Simulation summary

* RhOF (#84): DFT-r2SCAN formation energy -1.3 eV per atom
* CeNiP (#194): DFT-r2SCAN formation energy -1.3 eV per atom
* YUO4 (#166): DFT-PBE formation energy -3.4 eV per atom
* Sr2Pb2GdCu3O8 (#123): DFT-r2SCAN formation energy -1.9 eV per atom